Relaxed structures from a DFT study of interstitial B at the coincidence interface of Al-terminated θ-CuAl2(001) with Ta-terminated WC-type TaN(0001)

They can include metastable forms and reference structures, such as a clean host or a free molecule. Learned potentials proposed many of the starting structures, and made any amorphous part.

A slab (Al62BCu31N45Ta60), relaxed in r2SCAN with the first 48 atoms held:
199
Lattice="6.0007 6.0007 0 -12.0015 6.0007 0 0 0 35.52" pbc="T T F"
N 1.68 2.054 13.746
N -9.531 5.256 13.701
N -1.928 5.659 13.749
N 5.671 6.046 13.747
N -4.745 6.469 13.737
N -7.523 7.259 13.728
N -5.535 9.249 13.729
N -1.137 2.862 13.8
N -3.934 3.651 13.75
N 3.668 4.057 13.757
N -6.737 4.447 13.77
N 0.883 4.844 13.791
N 2.879 6.842 13.792
N 0.071 7.654 13.776
N -2.721 8.462 13.771
Ta -2.366 4.076 15.233
Ta -5.137 4.861 15.187
Ta -7.973 5.676 15.172
Ta -0.339 6.023 15.22
Ta -10.721 6.429 15.155
Ta -3.154 6.846 15.186
Ta 1.687 8.048 15.224
Ta -8.712 8.436 15.191
Ta -3.969 9.682 15.174
Ta -6.727 10.421 15.196
Ta -1.525 1.22 15.271
Ta 0.488 3.234 15.269
Ta 2.478 5.23 15.32
Ta -5.948 7.657 15.251
Ta -1.124 8.832 15.311
Cu -6.841 4.748 17.242
Cu -3.059 8.53 17.239
Cu -9.945 7.494 17.337
Cu -5.804 11.642 17.342
Cu -2.603 2.602 17.419
Cu -0.912 4.29 17.423
Al -4.739 3.614 17.632
Al -9.335 5.018 17.601
Al -1.927 6.425 17.613
Al -4.758 6.456 17.589
Al 0.818 6.852 17.598
Al -8.035 9.699 17.561
Al -7.471 7.071 17.698
Al -5.394 9.16 17.7
Al -0.283 1.967 17.804
Al 1.44 4.119 17.8
Al 3.557 6.237 17.795
Al -1.16 8.836 18.72
B -2.76 8.486 5.067
Ta -1.534 1.257 6.516
Ta 0.464 3.269 6.511
Ta -2.327 4.04 6.521
Ta -5.123 4.846 6.521
Ta 2.454 5.26 6.512
Ta -7.926 5.633 6.499
Ta -0.346 6.071 6.518
Ta -10.741 6.478 6.507
Ta -3.132 6.833 6.462
Ta -5.911 7.65 6.499
Ta 1.684 8.05 6.522
Ta -8.719 8.443 6.505
Ta -1.108 8.855 6.464
Ta -3.959 9.683 6.458
Ta -6.754 10.465 6.508
N 1.665 2.062 7.978
N -1.131 2.854 7.992
N -3.928 3.649 7.996
N 3.662 4.059 7.979
N -6.729 4.469 7.988
N 0.866 4.858 7.986
N -9.534 5.278 7.977
N -1.918 5.641 7.996
N 5.661 6.063 7.982
N -4.746 6.452 7.987
N 2.869 6.854 7.993
N -7.531 7.254 7.956
N 0.083 7.641 7.997
N -2.73 8.454 7.968
N -5.555 9.258 7.978
Ta -1.528 1.25 9.42
Ta 0.473 3.252 9.416
Ta -2.325 4.049 9.421
Ta -5.127 4.85 9.412
Ta 2.472 5.251 9.418
Ta -7.928 5.652 9.395
Ta -0.325 6.049 9.418
Ta -10.729 6.453 9.401
Ta -3.127 6.852 9.395
Ta -5.929 7.652 9.396
Ta 1.674 8.048 9.422
Ta -8.73 8.453 9.401
Ta -1.127 8.85 9.399
Ta -3.929 9.652 9.384
Ta -6.73 10.452 9.404
N -9.531 5.252 10.845
N -5.531 9.254 10.85
N 1.668 2.059 10.86
N -1.129 2.853 10.881
N -3.93 3.65 10.876
N 3.666 4.057 10.864
N -6.732 4.448 10.861
N 0.871 4.853 10.882
N -1.929 5.654 10.871
N 5.665 6.057 10.863
N -4.73 6.456 10.858
N 2.871 6.851 10.883
N -7.53 7.255 10.851
N 0.069 7.654 10.876
N -2.727 8.454 10.854
Ta -1.528 1.252 12.339
Ta 0.471 3.251 12.337
Ta -2.327 4.05 12.326
Ta -5.129 4.849 12.311
Ta 2.473 5.251 12.341
Ta -7.926 5.649 12.293
Ta -0.325 6.052 12.329
Ta -10.73 6.453 12.293
Ta -3.126 6.853 12.307
Ta -5.928 7.652 12.302
Ta 1.672 8.048 12.331
Ta -8.728 8.453 12.304
Ta -1.127 8.851 12.329
Ta -3.925 9.65 12.291
Ta -6.73 10.452 12.306
Cu -3.776 1.976 19.35
Cu -9.139 8.395 19.315
Cu -6.731 10.841 19.3
Cu -0.328 5.451 19.369
Cu -6.331 5.251 19.454
Cu -3.55 7.997 19.46
Al -2.289 3.951 19.863
Al -10.621 6.297 19.884
Al -1.508 1.152 20.372
Al 0.529 3.179 20.394
Al -5.466 9.151 20.634
Al -2.681 10.324 20.624
Al -5.533 3.127 20.73
Al 3.384 4.302 20.679
Al -4.255 5.954 20.676
Al 1.529 6.128 20.741
Al -7.39 7.196 20.662
Al -1.47 7.209 20.773
Cu -9.511 8.088 21.63
Cu -6.421 11.229 21.623
Cu -3.462 2.195 21.726
Cu -0.548 5.129 21.749
Cu -6.511 5.163 21.832
Cu -3.514 8.157 21.858
Al 0.434 1.267 22.756
Al -7.44 9.155 22.831
Al -1.463 3.151 22.941
Al -4.395 4.236 22.854
Al 1.532 4.178 22.883
Al 3.471 6.15 22.883
Al -8.575 6.063 22.959
Al -2.545 6.117 23.015
Al -5.557 7.221 23.009
Al 0.429 7.179 23.022
Al -1.511 9.101 22.998
Al -4.497 10.153 23.065
Cu -9.466 8.166 24.044
Cu -6.523 11.251 24.039
Cu -3.541 2.232 24.117
Cu -6.393 5.06 24.219
Cu -0.478 5.159 24.246
Cu -3.567 8.16 24.358
Cu -5.97 8.98 24.913
Al -10.503 6.215 25.079
Al -1.464 1.195 25.234
Al 0.564 3.068 25.162
Al 3.607 4.109 25.269
Al 1.649 5.988 25.32
Al -7.563 7.046 25.301
Al -2.544 10.27 25.311
Al -4.237 4.451 25.517
Al -0.14 8.521 25.48
Cu -1.935 3.654 25.572
Al -2.162 6.534 25.611
Al -4.939 7.019 26.201
Cu -3.669 2.077 26.478
Cu -6.423 5.043 26.607
Cu -6.274 11.207 26.555
Cu -9.391 7.947 26.697
Cu -4.368 9.366 26.814
Al -0.421 4.901 27.028
Al -6.92 8.998 27.36
Al 0.207 1.711 27.479
Al 2.028 4.109 27.507
Al 3.812 6.147 27.649
Al -10.094 5.647 27.674
Al -2.984 5.28 27.913
Al -1.172 7.352 28.021
Al -2.097 9.873 28
Al -5.139 3.328 28.087
Al -7.723 6.639 28.127
Al 1.297 6.62 28.127
Al -2.05 2.868 28.166
Al -3.75 7.774 28.599
Al -5.46 5.765 28.989

A slab (Al62BCu31N45Ta60), relaxed in r2SCAN with the first 48 atoms held:
199
Lattice="6.0007 6.0007 0 -12.0015 6.0007 0 0 0 35.52" pbc="T T F"
N 1.68 2.054 13.746
N -9.531 5.256 13.701
N -1.928 5.659 13.749
N 5.671 6.046 13.747
N -4.745 6.469 13.737
N -7.523 7.259 13.728
N -5.535 9.249 13.729
N -1.137 2.862 13.8
N -3.934 3.651 13.75
N 3.668 4.057 13.757
N -6.737 4.447 13.77
N 0.883 4.844 13.791
N 2.879 6.842 13.792
N 0.071 7.654 13.776
N -2.721 8.462 13.771
Ta -2.366 4.076 15.233
Ta -5.137 4.861 15.187
Ta -7.973 5.676 15.172
Ta -0.339 6.023 15.22
Ta -10.721 6.429 15.155
Ta -3.154 6.846 15.186
Ta 1.687 8.048 15.224
Ta -8.712 8.436 15.191
Ta -3.969 9.682 15.174
Ta -6.727 10.421 15.196
Ta -1.525 1.22 15.271
Ta 0.488 3.234 15.269
Ta 2.478 5.23 15.32
Ta -5.948 7.657 15.251
Ta -1.124 8.832 15.311
Cu -6.841 4.748 17.242
Cu -3.059 8.53 17.239
Cu -9.945 7.494 17.337
Cu -5.804 11.642 17.342
Cu -2.603 2.602 17.419
Cu -0.912 4.29 17.423
Al -4.739 3.614 17.632
Al -9.335 5.018 17.601
Al -1.927 6.425 17.613
Al -4.758 6.456 17.589
Al 0.818 6.852 17.598
Al -8.035 9.699 17.561
Al -7.471 7.071 17.698
Al -5.394 9.16 17.7
Al -0.283 1.967 17.804
Al 1.44 4.119 17.8
Al 3.557 6.237 17.795
Al -1.16 8.836 18.72
Ta -1.534 1.257 6.514
Ta 0.467 3.257 6.513
Ta -2.331 4.055 6.514
Ta -5.13 4.853 6.507
Ta 2.467 5.257 6.514
Ta -7.932 5.655 6.5
Ta -0.331 6.055 6.515
Ta -10.735 6.458 6.503
Ta -3.13 6.854 6.507
Ta -5.932 7.655 6.5
Ta 1.669 8.055 6.515
Ta -8.734 8.458 6.504
Ta -1.129 8.854 6.508
Ta -3.931 9.655 6.5
Ta -6.734 10.458 6.504
N 1.665 2.059 7.98
N -1.133 2.856 7.989
N -3.932 3.654 7.987
N 3.665 4.059 7.981
N -6.732 4.454 7.979
N 0.867 4.857 7.99
N -9.534 5.257 7.973
N -1.931 5.655 7.987
N 5.665 6.059 7.98
N -4.732 6.455 7.978
N 2.868 6.856 7.99
N -7.534 7.258 7.973
N 0.069 7.655 7.988
N -2.731 8.455 7.979
N -5.534 9.258 7.973
Ta -1.528 1.251 9.416
Ta 0.472 3.252 9.416
Ta -2.326 4.05 9.414
Ta -5.126 4.849 9.405
Ta 2.473 5.252 9.417
Ta -7.927 5.65 9.396
Ta -0.326 6.05 9.416
Ta -10.729 6.452 9.399
Ta -3.126 6.85 9.405
Ta -5.927 7.651 9.397
Ta 1.674 8.05 9.416
Ta -8.729 8.453 9.401
Ta -1.125 8.849 9.409
Ta -3.927 9.65 9.396
Ta -6.729 10.452 9.401
N -9.531 5.253 10.846
N 1.668 2.058 10.859
N -1.13 2.853 10.879
N -3.93 3.651 10.87
N 3.667 4.057 10.863
N -6.73 4.449 10.861
N 0.871 4.853 10.88
N -1.928 5.653 10.87
N 5.666 6.056 10.86
N -4.731 6.454 10.858
N 2.871 6.853 10.881
N -7.53 7.255 10.851
N 0.07 7.653 10.875
N -2.726 8.454 10.861
N -5.531 9.254 10.851
Ta -1.528 1.252 12.337
Ta 0.471 3.251 12.337
Ta -2.327 4.05 12.325
Ta -5.129 4.849 12.311
Ta 2.473 5.251 12.34
Ta -7.926 5.649 12.295
Ta -0.324 6.051 12.329
Ta -10.73 6.454 12.293
Ta -3.126 6.853 12.31
Ta -5.928 7.652 12.303
Ta 1.673 8.048 12.33
Ta -8.728 8.454 12.305
Ta -1.126 8.85 12.333
Ta -3.925 9.65 12.295
Ta -6.73 10.452 12.306
Cu -3.78 1.969 19.33
Cu -9.142 8.393 19.328
Cu -6.723 10.836 19.306
Cu -6.299 5.271 19.438
Cu -0.336 5.451 19.379
Cu -3.527 8.046 19.48
Al -2.288 3.946 19.873
Al -10.606 6.291 19.894
Al -1.486 1.143 20.356
Al 0.538 3.172 20.392
Al -8.645 4.344 20.633
Al -5.534 3.132 20.708
Al 3.412 4.289 20.703
Al -4.247 6.018 20.675
Al 1.553 6.115 20.727
Al -7.362 7.222 20.663
Al -5.442 9.156 20.665
Al -1.475 7.206 20.785
Cu -6.395 11.23 21.631
Cu -3.436 2.207 21.686
Cu -9.486 8.09 21.658
Cu -0.536 5.14 21.765
Cu -6.474 5.199 21.816
Cu -3.474 8.172 21.903
Al 0.476 1.24 22.775
Al -4.347 4.259 22.755
Al -1.425 3.108 22.873
Al 1.575 4.172 22.871
Al 3.516 6.177 22.865
Al -7.407 9.162 22.875
Al -8.53 6.078 22.981
Al 0.441 7.211 22.956
Al -1.464 9.162 22.971
Al -2.541 6.158 23.148
Al -5.482 7.237 23.052
Al -4.469 10.171 23.087
Cu -3.51 2.256 24.093
Cu -9.456 8.169 24.079
Cu -6.512 11.266 24.066
Cu -6.32 5.117 24.221
Cu -0.477 5.099 24.187
Cu -3.44 8.193 24.421
Cu -5.917 9.007 24.927
Al 1.756 5.98 25.143
Al -10.492 6.177 25.121
Al 0.57 3.038 25.211
Al -1.494 1.219 25.267
Al -8.445 4.323 25.321
Al -3.988 4.561 25.271
Al -7.524 7.093 25.313
Al -0.016 8.677 25.327
Al 3.663 4.063 25.39
Al -1.788 6.538 25.854
Cu -1.765 3.743 26.078
Al -4.866 7.002 26.093
B 0.023 4.984 26.219
Cu -3.719 2.157 26.458
Cu -6.272 4.986 26.629
Cu -6.327 11.227 26.618
Cu -9.45 7.942 26.686
Cu -4.269 9.367 26.776
Al -6.742 8.947 27.417
Al 1.731 4.061 27.511
Al 0 1.692 27.566
Al 3.546 6.029 27.597
Al 0.803 6.557 27.579
Al -10.127 5.65 27.723
Al -3.311 5.151 27.811
Al -2.068 9.818 27.992
Al -7.714 6.618 28.058
Al -5.329 3.16 28.184
Al -0.727 4.486 28.366
Al -2.503 2.548 28.595
Al -1.461 7.215 28.595
Al -4.032 7.727 28.628
Al -5.594 5.602 29.171

A slab (Al62BCu31N45Ta60), relaxed in r2SCAN with the first 48 atoms held:
199
Lattice="6.0007 6.0007 0 -12.0015 6.0007 0 0 0 35.52" pbc="T T F"
N 1.68 2.054 13.746
N -9.531 5.256 13.701
N -1.928 5.659 13.749
N 5.671 6.046 13.747
N -4.745 6.469 13.737
N -7.523 7.259 13.728
N -5.535 9.249 13.729
N -1.137 2.862 13.8
N -3.934 3.651 13.75
N 3.668 4.057 13.757
N -6.737 4.447 13.77
N 0.883 4.844 13.791
N 2.879 6.842 13.792
N 0.071 7.654 13.776
N -2.721 8.462 13.771
Ta -2.366 4.076 15.233
Ta -5.137 4.861 15.187
Ta -7.973 5.676 15.172
Ta -0.339 6.023 15.22
Ta -10.721 6.429 15.155
Ta -3.154 6.846 15.186
Ta 1.687 8.048 15.224
Ta -8.712 8.436 15.191
Ta -3.969 9.682 15.174
Ta -6.727 10.421 15.196
Ta -1.525 1.22 15.271
Ta 0.488 3.234 15.269
Ta 2.478 5.23 15.32
Ta -5.948 7.657 15.251
Ta -1.124 8.832 15.311
Cu -6.841 4.748 17.242
Cu -3.059 8.53 17.239
Cu -9.945 7.494 17.337
Cu -5.804 11.642 17.342
Cu -2.603 2.602 17.419
Cu -0.912 4.29 17.423
Al -4.739 3.614 17.632
Al -9.335 5.018 17.601
Al -1.927 6.425 17.613
Al -4.758 6.456 17.589
Al 0.818 6.852 17.598
Al -8.035 9.699 17.561
Al -7.471 7.071 17.698
Al -5.394 9.16 17.7
Al -0.283 1.967 17.804
Al 1.44 4.119 17.8
Al 3.557 6.237 17.795
Al -1.16 8.836 18.72
Ta -1.534 1.257 6.513
Ta 0.467 3.257 6.513
Ta -2.331 4.054 6.514
Ta -5.13 4.853 6.507
Ta 2.467 5.257 6.514
Ta -7.932 5.655 6.5
Ta -0.331 6.055 6.515
Ta -10.735 6.458 6.503
Ta -3.13 6.854 6.507
Ta -5.932 7.655 6.5
Ta 1.669 8.055 6.515
Ta -8.734 8.458 6.504
Ta -1.129 8.854 6.508
Ta -3.931 9.655 6.5
Ta -6.734 10.458 6.504
N 1.665 2.059 7.98
N -1.133 2.856 7.989
N -3.932 3.654 7.987
N 3.665 4.059 7.981
N -6.732 4.454 7.979
N 0.868 4.856 7.99
N -9.534 5.257 7.972
N -1.931 5.655 7.987
N 5.665 6.059 7.98
N -4.732 6.455 7.978
N 2.868 6.856 7.99
N -7.534 7.257 7.973
N 0.069 7.655 7.988
N -2.731 8.455 7.979
N -5.534 9.258 7.973
Ta -1.528 1.251 9.416
Ta 0.472 3.252 9.415
Ta -2.326 4.05 9.414
Ta -5.126 4.849 9.405
Ta 2.473 5.251 9.417
Ta -7.927 5.65 9.395
Ta -0.326 6.05 9.416
Ta -10.729 6.452 9.398
Ta -3.126 6.85 9.405
Ta -5.927 7.65 9.397
Ta 1.674 8.05 9.416
Ta -8.729 8.452 9.401
Ta -1.125 8.849 9.409
Ta -3.926 9.65 9.396
Ta -6.729 10.452 9.401
N -9.531 5.253 10.846
N 1.668 2.058 10.859
N -1.13 2.853 10.879
N -3.93 3.651 10.87
N 3.667 4.057 10.863
N -6.73 4.449 10.861
N 0.871 4.853 10.88
N -1.928 5.653 10.87
N 5.666 6.056 10.86
N -4.731 6.454 10.858
N 2.871 6.853 10.88
N -7.53 7.255 10.851
N 0.07 7.653 10.875
N -2.726 8.454 10.861
N -5.532 9.254 10.851
Ta -1.528 1.252 12.337
Ta 0.471 3.251 12.336
Ta -2.327 4.05 12.325
Ta -5.129 4.849 12.31
Ta 2.473 5.251 12.34
Ta -7.926 5.649 12.295
Ta -0.324 6.051 12.329
Ta -10.73 6.453 12.293
Ta -3.126 6.852 12.31
Ta -5.928 7.652 12.303
Ta 1.673 8.048 12.329
Ta -8.728 8.453 12.304
Ta -1.126 8.85 12.333
Ta -3.925 9.65 12.295
Ta -6.73 10.452 12.305
Cu -3.774 1.981 19.347
Cu -9.15 8.4 19.311
Cu -6.724 10.832 19.299
Cu -6.304 5.265 19.443
Cu -0.337 5.448 19.385
Cu -3.543 7.996 19.458
Al -2.298 3.957 19.898
Al -10.623 6.301 19.884
Al -1.513 1.153 20.365
Al 0.523 3.196 20.408
Al -7.395 7.205 20.642
Al -5.451 9.153 20.633
Al -2.67 10.321 20.606
Al -5.517 3.141 20.721
Al 3.372 4.314 20.663
Al -4.225 5.946 20.674
Al 1.542 6.139 20.741
Al -1.46 7.211 20.778
Cu -9.524 8.092 21.624
Cu -6.415 11.239 21.617
Cu -3.445 2.206 21.737
Cu -6.501 5.179 21.81
Cu -0.509 5.164 21.788
Cu -3.5 8.149 21.857
Al 0.409 1.292 22.757
Al -7.456 9.16 22.791
Al -4.375 4.242 22.852
Al 1.567 4.199 22.914
Al -8.587 6.073 22.932
Al 3.494 6.183 22.893
Al -1.497 9.128 22.94
Al -1.466 3.193 22.965
Al -5.561 7.248 22.959
Al 0.465 7.228 23
Al -2.512 6.125 23.063
Al -4.502 10.137 23.067
Cu -9.5 8.158 24.038
Cu -6.512 11.26 24.03
Cu -3.556 2.248 24.176
Cu -6.397 5.142 24.18
Cu -0.393 5.221 24.275
Cu -3.573 8.126 24.362
Cu -6.021 8.956 24.886
Al -10.504 6.196 25.088
Al 0.514 3.01 25.182
Al 3.627 4.099 25.186
Al -2.567 10.251 25.234
Al -1.506 1.162 25.323
Al 1.787 6.093 25.33
Al -7.697 7.021 25.344
Al -0.275 8.444 25.41
Cu -1.974 3.808 25.49
Al -4.332 4.369 25.509
Al -2.274 6.487 25.74
Al -5.085 6.917 26.082
Cu -6.266 11.141 26.548
Cu -3.45 2.214 26.648
Cu -6.499 4.962 26.556
Cu -4.319 9.143 26.733
Cu -9.491 7.984 26.778
Al -0.169 5.002 26.851
Al -6.919 8.918 27.321
B 0.713 3.1 27.381
Al 2.432 4.304 27.541
Al -9.884 5.359 27.567
Al -2.946 4.911 27.883
Al 3.976 6.341 27.931
Al -2.024 9.576 27.858
Al 0.423 1.109 28.003
Al -1.38 2.903 27.995
Al -5.308 3.227 28.008
Al 1.398 6.699 28.137
Al -7.676 6.573 28.166
Al -1.134 7.094 28.228
Al -3.69 7.481 28.431
Al -5.428 5.616 28.953

A slab (Al62BCu31N45Ta60), relaxed in r2SCAN with the first 48 atoms held:
199
Lattice="6.0007 6.0007 0 -12.0015 6.0007 0 0 0 35.52" pbc="T T F"
N 1.68 2.054 13.746
N -9.531 5.256 13.701
N -1.928 5.659 13.749
N 5.671 6.046 13.747
N -4.745 6.469 13.737
N -7.523 7.259 13.728
N -5.535 9.249 13.729
N -1.137 2.862 13.8
N -3.934 3.651 13.75
N 3.668 4.057 13.757
N -6.737 4.447 13.77
N 0.883 4.844 13.791
N 2.879 6.842 13.792
N 0.071 7.654 13.776
N -2.721 8.462 13.771
Ta -2.366 4.076 15.233
Ta -5.137 4.861 15.187
Ta -7.973 5.676 15.172
Ta -0.339 6.023 15.22
Ta -10.721 6.429 15.155
Ta -3.154 6.846 15.186
Ta 1.687 8.048 15.224
Ta -8.712 8.436 15.191
Ta -3.969 9.682 15.174
Ta -6.727 10.421 15.196
Ta -1.525 1.22 15.271
Ta 0.488 3.234 15.269
Ta 2.478 5.23 15.32
Ta -5.948 7.657 15.251
Ta -1.124 8.832 15.311
Cu -6.841 4.748 17.242
Cu -3.059 8.53 17.239
Cu -9.945 7.494 17.337
Cu -5.804 11.642 17.342
Cu -2.603 2.602 17.419
Cu -0.912 4.29 17.423
Al -4.739 3.614 17.632
Al -9.335 5.018 17.601
Al -1.927 6.425 17.613
Al -4.758 6.456 17.589
Al 0.818 6.852 17.598
Al -8.035 9.699 17.561
Al -7.471 7.071 17.698
Al -5.394 9.16 17.7
Al -0.283 1.967 17.804
Al 1.44 4.119 17.8
Al 3.557 6.237 17.795
Al -1.16 8.836 18.72
Ta -1.534 1.257 6.514
Ta 0.467 3.257 6.513
Ta -2.331 4.054 6.514
Ta -5.13 4.853 6.507
Ta 2.467 5.257 6.514
Ta -7.932 5.655 6.5
Ta -0.331 6.055 6.515
Ta -10.735 6.458 6.503
Ta -3.13 6.854 6.507
Ta -5.932 7.655 6.5
Ta 1.67 8.055 6.515
Ta -8.734 8.458 6.504
Ta -1.129 8.854 6.508
Ta -3.931 9.655 6.5
Ta -6.734 10.458 6.504
N 1.665 2.059 7.98
N -1.133 2.856 7.989
N -3.932 3.654 7.987
N 3.666 4.059 7.981
N -6.732 4.454 7.979
N 0.868 4.857 7.99
N -9.534 5.257 7.973
N -1.931 5.655 7.987
N 5.665 6.059 7.98
N -4.732 6.455 7.978
N 2.868 6.856 7.99
N -7.534 7.258 7.973
N 0.069 7.655 7.988
N -2.731 8.455 7.979
N -5.534 9.258 7.973
Ta -1.528 1.251 9.416
Ta 0.472 3.252 9.416
Ta -2.326 4.05 9.414
Ta -5.126 4.849 9.405
Ta 2.473 5.251 9.417
Ta -7.927 5.65 9.396
Ta -0.326 6.05 9.416
Ta -10.729 6.452 9.399
Ta -3.125 6.85 9.405
Ta -5.927 7.651 9.397
Ta 1.674 8.05 9.416
Ta -8.729 8.452 9.401
Ta -1.125 8.849 9.409
Ta -3.926 9.65 9.396
Ta -6.729 10.452 9.401
N -9.531 5.253 10.846
N 1.668 2.058 10.859
N -1.13 2.853 10.879
N -3.93 3.651 10.87
N 3.667 4.057 10.863
N -6.73 4.449 10.861
N 0.871 4.853 10.88
N -1.928 5.653 10.87
N 5.666 6.056 10.86
N -4.731 6.454 10.858
N 2.871 6.853 10.88
N -7.53 7.255 10.851
N 0.07 7.653 10.875
N -2.726 8.454 10.861
N -5.531 9.254 10.851
Ta -1.529 1.252 12.337
Ta 0.471 3.251 12.336
Ta -2.327 4.05 12.325
Ta -5.129 4.849 12.311
Ta 2.473 5.251 12.34
Ta -7.926 5.649 12.295
Ta -0.324 6.051 12.329
Ta -10.73 6.453 12.293
Ta -3.126 6.853 12.31
Ta -5.928 7.652 12.303
Ta 1.673 8.048 12.33
Ta -8.728 8.453 12.305
Ta -1.126 8.851 12.333
Ta -3.925 9.65 12.295
Ta -6.73 10.452 12.306
Cu -9.143 8.406 19.309
Cu -6.725 10.838 19.301
Cu -3.781 1.98 19.352
Cu -6.324 5.257 19.447
Cu -0.336 5.466 19.38
Cu -3.56 8 19.463
Al -2.284 3.949 19.853
Al -10.622 6.312 19.881
Al -1.516 1.158 20.364
Al 0.524 3.197 20.392
Al -5.48 9.145 20.647
Al -2.696 10.318 20.627
Al -5.533 3.14 20.733
Al 3.39 4.307 20.683
Al -4.258 5.949 20.687
Al -7.401 7.197 20.653
Al 1.53 6.138 20.752
Al -1.48 7.225 20.791
Cu -9.512 8.105 21.618
Cu -6.408 11.25 21.618
Cu -3.463 2.216 21.735
Cu -6.524 5.166 21.815
Cu -0.551 5.153 21.773
Cu -3.532 8.15 21.866
Al 0.43 1.309 22.746
Al -7.409 9.17 22.842
Al -4.427 4.247 22.889
Al 1.539 4.207 22.869
Al -8.58 6.07 22.949
Al 3.476 6.176 22.881
Al -1.474 3.184 22.964
Al -2.567 6.112 23.035
Al -5.556 7.214 23.024
Al 0.42 7.215 23.025
Al -1.554 9.118 23.007
Al -4.486 10.152 23.08
Cu -9.447 8.201 24.024
Cu -6.499 11.29 24.019
Cu -3.543 2.254 24.138
Cu -6.461 5.064 24.194
Cu -0.471 5.196 24.278
Cu -3.584 8.133 24.375
Cu -5.875 9.086 25.023
Al 0.59 3.108 25.142
Al -10.48 6.257 25.052
Al -1.448 1.232 25.216
Al 3.586 4.208 25.17
Al -7.503 7.14 25.21
Al 1.621 6.067 25.355
Al -0.148 8.573 25.407
Al -2.685 10.222 25.421
Cu -1.909 3.67 25.592
Al -4.234 4.511 25.57
Al -2.155 6.565 25.635
Al -4.932 7.061 26.304
Cu -3.66 2.142 26.51
Cu -6.489 4.965 26.539
Cu -6.283 11.314 26.534
Cu -9.352 8.018 26.668
Al -0.416 4.919 27.077
Cu -4.609 9.399 27.346
Al -7.125 9.207 27.372
Al 0.2 1.833 27.458
Al 2.091 4.178 27.51
Al -10.086 5.758 27.637
Al 3.823 6.255 27.674
Al -7.625 6.691 27.93
Al -1.176 7.471 27.964
Al -5.175 3.346 28.065
Al -2.912 5.378 28.06
Al -2.065 2.94 28.222
Al 1.295 6.654 28.157
Al -2.098 10.021 28.184
B -5.712 7.805 28.348
Al -5.425 5.739 28.941
Al -3.648 7.824 28.98
